First-principles data

Q: What does r2SCAN meta-GGA give for Pt2CoAl3 [#123] (+0.75% uniaxial strain along [110])?
A: The N(E) within ~0.2 eV of EF is 0.519 states/eV per atom, the strain-induced change in total energy is 0.438 meV atom⁻¹ and the longitudinal stress in uniaxial tension (+) or compression (−) is 1.257 GPa.

Q: What does r2SCAN meta-GGA give for Ta3MoGe2C2 [#156]?
A: The N(E) within ~0.2 eV of EF is 0.352 states/eV per atom.

Q: What does DFT-LDA give for TiNbIr6 [#123]?
A: The N(E) within ~0.2 eV of EF is 0.531 states/eV per atom.

Q: What does HSE06 hybrid DFT give for CaLaPdZn2 [Imm2] (-1.2% biaxial strain in the (100) plane)?
A: The N(E) within ~0.2 eV of EF is 0.618 states/eV per atom, the strain-induced change in total energy is 2.160 meV atom⁻¹ and the avg. in-plane stress (+ = tension) is -1.255 GPa.

Q: What does HSE06 hybrid DFT give for Cu2As [Fm-3m] (on the lattice of Rh2As)?
A: The N(E) within ~0.2 eV of EF is 0.322 states/eV per atom and the Fermi velocity averaged over the Fermi surface is 9.687 10⁵ m/s.

Task: estimate the HSE06 hybrid DFT result for BaAuO2 [#194] (+3.38% shear strain between [0001] and [11-20]) (remark: doubtful: the cell isn't fully relaxed).
Answer: N(E) within ~0.2 eV of EF 0.900 states/eV per atom, strain-induced change in total energy -12.06 meV atom⁻¹ and shear stress σs 0.241 GPa

Q: What does HSE06 hybrid DFT give for Sc2CoAg [#123] (at 3 GPa)?
A: The N(E) within ~0.2 eV of EF is 0.530 states/eV per atom, the spin polarization near the Fermi level is 9.07 % and the largest on-site spin moment is 1.686 Bohr magnetons.

Task: estimate the r²SCAN+D4 result for InB2P2Sb [#156].
Answer: N(E) within ~0.2 eV of EF 0.095 states/eV per atom

Task: estimate the r2SCAN meta-GGA result for TaNi2As2 [#164].
Answer: N(E) within ~0.2 eV of EF 0.413 states/eV per atom, direction-averaged Drude plasma frequency 4.193 eV, intraband plasma energy for polarisation parallel to the basal plane 4.231 eV, c-axis Drude plasma frequency 4.116 eV, ρ0λ averaged over transport directions 14.95 10⁻¹⁶ Ω m² and ρλ perpendicular to the c-axis 15.16 10⁻¹⁶ Ω m²

Q: What does BLYP+U give for PuCl3 [P63/m] (+4.5% biaxial strain in the (0001) plane, other dimensions held) (remark: doubtful)?
A: The N(E) within ~0.2 eV of EF is 1.149 states/eV per atom and the spin polarization near the Fermi level is 100 %.

Task: estimate the DFT (PBEsol) result for ordered PbSi0.25Ge0.75 [#156].
Answer: N(E) within ~0.2 eV of EF 0.193 states/eV per atom, isotropic shear modulus μ (Hill approximation) 19.09 GPa, VRH Young's modulus 49.87 GPa, c11 70.64 GPa, c12 30.96 GPa and c13 25.67 GPa

Task: estimate the r²SCAN-L result for Au2In3Sb [#115].
Answer: N(E) within ~0.2 eV of EF 0.399 states/eV per atom

Task: estimate the mBEEF result for Ti4NbCo [#123].
Answer: N(E) within ~0.2 eV of EF 1.087 states/eV per atom, spin polarization near the Fermi level 1.85 % and largest on-site spin moment 1.212 Bohr magnetons

Task: estimate the DFT-LDA result for LaCuSi2 [R-3m].
Answer: N(E) within ~0.2 eV of EF 0.309 states/eV per atom and Fermi velocity averaged over the Fermi surface 4.891 10⁵ m/s

Q: What does AM05+U+SOC give for BaLu2O3 [P-3m1]?
A: The N(E) within ~0.2 eV of EF is 0.366 states/eV per atom.

Q: What does BEEF-vdW give for Ta2W4Mo [#166] (+1.6% uniaxial strain along [0001], other dimensions held)?
A: The N(E) within ~0.2 eV of EF is 0.388 states/eV per atom, the strain-induced change in total energy is 4.678 meV atom⁻¹ and the longitudinal stress in uniaxial tension (+) or compression (−) is 5.710 GPa.

Task: estimate the r2SCAN meta-GGA result for ZrNbV2Ge2 [P4mm].
Answer: N(E) within ~0.2 eV of EF 0.399 states/eV per atom, direction-averaged Drude plasma frequency 3.395 eV, intraband plasma energy for polarisation parallel to the basal plane 3.817 eV, c-axis Drude plasma frequency 2.334 eV, ρ0λ averaged over transport directions 18.75 10⁻¹⁶ Ω m² and ρλ perpendicular to the c-axis 15.16 10⁻¹⁶ Ω m²

Q: What does r²SCAN+rVV10 give for Hf2CoCuGe2 [#156]?
A: The N(E) within ~0.2 eV of EF is 0.237 states/eV per atom.

Task: estimate the WC result for L12-ordered Au3Cu (+1.2% shear strain between [110] and [001]) (remark: doubtful: the k-mesh, or the interpolation on it, may be too coarse).
Answer: N(E) within ~0.2 eV of EF 0.321 states/eV per atom and Fermi velocity averaged over the Fermi surface 8.377 10⁵ m/s

Q: What does LDA+SOC give for NbSnS2Se2 [P-6m2] (at 1 GPa)?
A: The N(E) within ~0.2 eV of EF is 0.568 states/eV per atom.

Q: What does vdW-DF-cx give for Sc2N [#186]?
A: The N(E) within ~0.2 eV of EF is 0.779 states/eV per atom.

Q: What does DFT-LDA give for TiPdCuIn [#216]?
A: The N(E) within ~0.2 eV of EF is 0.478 states/eV per atom and the Fermi velocity averaged over the Fermi surface is 3.370 10⁵ m/s.

Q: What does DFT (PBEsol) give for Sr2AgGa3 [#25]?
A: The N(E) within ~0.2 eV of EF is 0.563 states/eV per atom, the direction-averaged Drude plasma frequency is 4.516 eV and the ρ0λ averaged over transport directions is 15.13 10⁻¹⁶ Ω m².

Q: What does r2SCAN meta-GGA give for MgNiCuZn [#216] (at 7.5 GPa)?
A: The N(E) within ~0.2 eV of EF is 0.383 states/eV per atom and the Fermi velocity averaged over the Fermi surface is 8.348 10⁵ m/s.